{"formula": "amorphous indium-gallium oxide (3:1 In:Ga)", "case": "Ga atom (bonded to 4 O; 3.47 Å from the defect) at an O vacancy (charge 0; the missing O was bonded to 3 In and 1 Ga; nearest metals Ga at 1.5 Å, In at 1.8 Å, In at 2.4 Å, In at 3.3 Å and Ga at 3.3 Å)", "xc": "r2SCAN", "remark": "such values missed their lab check; a learned potential made the glass", "nuclear quadrupole coupling constant C_Q of ⁷¹Ga [MHz]": 20.6, "ηQ": 0.34}